{"formula": "a-CaMgSi2O6", "case": "reaction Ca-O + H2 → Ca-H + H-O of one molecule with one Ca-O bond, at one 2.47 Å bond picked as typical, with the attacked Ca bonded to 5 O, and the leaving O to 1 Si, 2 Mg and 1 Ca at angles of 92°, 97° and 117° to the bond, at the transition state", "xc": "r2SCAN+rVV10", "remark": "a learned potential made the glass; other bonds change too", "Bader charge of the attacked Ca [e]": 1.60, "Bader charge of the leaving O [e]": -1.49, "Bader charge of the molecule's attacking H [e]": -0.68, "Bader charge of the transferred H [e]": 0.64}